Calculated properties

At the r2SCAN level, K2HOCl in P21/m shows a formation energy of -1.75 eV per atom.
According to r2SCAN, Cu5Si in Cm has a lattice constant a of 9.300 Å, a lattice constant b of 2.617 Å and a lattice constant c of 5.942 Å.
At the r2SCAN level, Zr substituting for Ti in MgTi3N in R-3m (1 in 21) shows a density of states within about 0.4 eV of the Fermi level of 0.703 states/eV per atom.
According to r2SCAN, monoclinic Rh3CrAs4 (rhodium chromium arsenide) in No. 6 has a density of states within about 0.4 eV of the Fermi level of 0.425 states/eV per atom, a spin polarisation near the Fermi level of -25.63 % and a largest spin moment on one atom of 2.235 μB.
According to r2SCAN, Au_Ag (site 1 of 2) in tetragonal BeAg2SiTe4 in No. 82 (1 in 16) has a substitution energy of 0.32 eV.
At the r2SCAN level, Ni_Cu in orthorhombic Pd5Cu2Sb (palladium copper antimonide) in No. 69 (1 in 8) shows a substitution energy of 0.58 eV.
According to r2SCAN, V_In (q = 0) in cubic Ca-Cu-In compound CaCu4In in No. 216 (24-atom cell, from the pure elements) has a formation energy of 1.69 eV.
According to PBEsol, the (100) surface of tetragonal Ca-Zn-Ga-Al compound CaZn2GaAl in No. 119 (8.1 Å film) has a calculated band gap of 0.00 eV.
According to r2SCAN, the (010) surface of orthorhombic Ta-Rh compound Ta2Rh3 in No. 43 (9.8 Å film) has a density of states within about 0.2 eV of the Fermi level of 0.888 states/eV per atom.
At the r2SCAN level, the (100) surface of YRhPO in P4/nmm (5.9 Å film) shows a surface energy of 1.38 J/m².
At the r2SCAN level, V_Mg (q = 0) in orthorhombic Ba-Ca-Mg compound Ba3CaMg in No. 63 (30-atom cell) shows a density of states within about 0.4 eV of the Fermi level of 1.387 states/eV per atom.
At the r2SCAN level, trigonal Zn-Al compound Zn2Al7 in No. 162 (remark: doubtful) shows a density of states within about 0.4 eV of the Fermi level of 0.316 states/eV per atom.